First-principles data

HSE06 on r2SCAN geometries gives an In atom (neighbours O at 2.11, 2.13, 2.14, 2.17, 2.24 and 2.26 Å; nearest metal In at 2.98 Å; 3.39 Å from the defect) at interstitial H (charge 0; as H on metal; nearest metals Zn at 1.7 Å, Zn at 2.3 Å, Zn at 2.9 Å, Ga at 3.1 Å and In at 3.4 Å) in reduced-density amorphous InGaZnO$_4$ (ρ = 5.24 g cm⁻³) (remark: a learned potential made the glass; this form is never the stable one in HSE06) a N$_s$↑ − N$_s$↓ in the atom's PAW sphere of -0.001 electrons, a p-projected spin density integrated over the atomic PAW sphere of -0.001 electrons and a d-orbital spin population in the atom's PAW sphere of 0.000 electrons.